DFT results

Au2Nb3 in I4/mmm, at 3 GPa by GGA-PBEsol -> lowest zone-centre optic mode frequency (negative when imaginary) 84.23 cm-1
Cu3NbSe3Te in R3m by GGA-PBEsol -> lowest zone-centre optic mode frequency (negative when imaginary) 71.22 cm-1, mean clamped-ion dielectric constant 8.637, long-wavelength index of refraction (isotropic average) 2.939
NiCu3In2 in P-3m1 by r²SCAN -> lowest zone-centre optic mode frequency (negative when imaginary) 77.20 cm-1
tetragonal AlCa3N3 in No. 123, -1% uniaxial strain along [001] by GGA-PBEsol -> lowest zone-centre optic mode frequency (negative when imaginary) 118.8 cm-1
trigonal ordered In0.5Ga0.5Bi in No. 156 by r²SCAN (remark: metallic, and in good metals electrons carry most of the heat; the lattice part leaves out scattering by electrons, so may be too high) -> lowest zone-centre optic mode frequency (negative when imaginary) 18.39 cm-1, direction-averaged lattice contribution to the thermal conductivity at 300 K 4.636 W/mK, lattice thermal conductivity perpendicular to the c axis at 300 K 5.070 W/mK, isotopically pure lattice thermal conductivity κ_pure at 300 K, averaged over x, y and z 4.653 W/mK
monoclinic AgLa2Rh2 in No. 10, -1.2% biaxial strain in the (001) plane by r²SCAN -> lowest zone-centre optic mode frequency (negative when imaginary) 45.39 cm-1
monteponite (CdO), +2.4% biaxial strain in the (001) plane, other dimensions held by HISS -> lowest zone-centre optic mode frequency (negative when imaginary) 191.3 cm-1
trigonal LiSe2Zr in No. 164, +0.75% uniaxial strain along [0001] by HSE -> lowest zone-centre optic mode frequency (negative when imaginary) 144.8 cm-1
hexagonal Be3N2 by r²SCAN -> lowest zone-centre optic mode frequency (negative when imaginary) 248.4 cm-1, mean clamped-ion dielectric constant 4.494, long-wavelength index of refraction (isotropic average) 2.120, double refraction (ne − no) 0.172
tetragonal AgC2K in No. 123, -1.5% biaxial strain in the (110) plane by DFT-LDA -> lowest zone-centre optic mode frequency (negative when imaginary) 62.24 cm-1
orthorhombic O4SnW, +1.5% biaxial strain in the (001) plane by r²SCAN -> lowest zone-centre optic mode frequency (negative when imaginary) -35.66 cm-1
Sn3Si6C in Imm2, +2% biaxial strain in the (001) plane by PET-OMat-S (machine-learned potential) -> lowest zone-centre optic mode frequency (negative when imaginary) -77.45 cm-1